Ba$_2$Zn$_4$AlGaPb$_2$ (space group Amm2, No. 38) was studied in HSE06 (remark: doubtful), where its density of states within about 0.2 eV of the Fermi energy equals 0.327 states/eV per atom.